DFT results

Formula  Case  Theory  Remark  Reaction energy (electronic) [eV]  Gibbs reaction energy at 200 °C, all gases at 1 bar each [eV]  Gibbs reaction energy at 300 °C, all gases at 1 bar each [eV]  Gibbs reaction energy at 400 °C, all gases at 1 bar each [eV]
reaction MoF6(g) + 14 SiHCl3(g) → MoSi2(s) + 21/2 SiCl4(g) + 3/2 SiF4(g) + 7 H2(g)  -  optB88-vdW//rev-vdW-DF2  this method missed its lab check, putting depositions too far uphill  -6.80  -8.03  -8.24  -8.45
reaction of one gaseous WOF₄ with 3 gaseous H₂ to give solid tungsten plus one gaseous H₂O and 4 gaseous HF  -  optB88-vdW//rev-vdW-DF2  this method missed its lab check, putting depositions too far uphill  2.51  2.09  1.92  1.75
reaction ScCp2Cl(g) + 2 SiH4(g) → ScSi(s) + 2 CpH(g) + SiH3Cl(g) + 3/2 H2(g)  -  optB88-vdW//rev-vdW-DF2  this method missed its lab check, putting depositions too far uphill  1.86  0.94  0.75  0.55
reaction MoCp(CO)2(NO)(g) + 3/2 HCHO(g) → Mo(s) + 3/2 C2H2(g) + HCN(g) + 9/2 CO(g) + 2 H2(g)  -  rev-vdW-DF2  this method missed its lab check, putting depositions too far uphill  7.07  1.78  0.83  -0.12
the reaction Ni(tmeda)Cl2(g) + 1/2 Si2H6(g) → Ni(s) + tmeda(g) + SiCl2(g) + 3/2 H2(g)  tmeda: tetramethylethylenediamine  rev-vdW-DF2  this method missed its lab check, putting depositions too far uphill  0.39  -1.26  -1.56  -1.86
the reaction Pt(acac)2(g) + 16 N2O(g) → Pt(s) + 10 CO2(g) + 7 H2(g) + 16 N2(g)  acac: acetylacetonate  optB88-vdW//rev-vdW-DF2  this method missed its lab check, putting depositions too far uphill  -37.15  -49.72  -51.90  -54.13
the reaction Ru(CH2CHCHCH2)(PhEt)(g) + 6 N2H4(g) → Ru(s) + 12 HCN(g) + 14 H2(g)  PhEt: ethylbenzene  rev-vdW-DF2  this method missed its lab check, putting depositions too far uphill  14.07  -2.52  -5.18  -7.88
the reaction Cu(P(CH3)3)Cp(g) + 1/2 CH3CH2OH(g) → Cu(s) + CpH(g) + P(CH3)3(g) + 1/2 CH3CHO(g)  -  optB88-vdW//rev-vdW-DF2  this method missed its lab check, putting depositions too far uphill  0.04  -0.72  -0.85  -0.98
the reaction Rh(C2H4)2(acac)(g) + 16 H2O(g) → Rh(s) + 9 CO2(g) + 47/2 H2(g)  acac: acetylacetonate  rev-vdW-DF2  this method missed its lab check, putting depositions too far uphill  7.76  -4.47  -6.15  -7.88
reaction ZrCpCl3(g) + Si2Cl6(g) + 7 H2(g) → ZrSi2(s) + 5/2 C2H4(g) + 9 HCl(g)  -  r2SCAN+rVV10//rev-vdW-DF2  this method missed its lab check, putting depositions too far uphill  8.28  6.44  6.00  5.57